DFT results

ZrO<sub>2</sub> (polar orthorhombic Pca2₁) doped with Sb on 18.8% of the cation sublattice and charge-balanced by vacancies on 4.69% of O sites, stress-free, one quasi-random Zr26Sb6O61 cell by r2SCAN+rVV10 → mean Born dynamical charge of Sb 4.29 e, mean Born dynamical charge of Zr 5.42 e, mean Born dynamical charge of O -2.73 e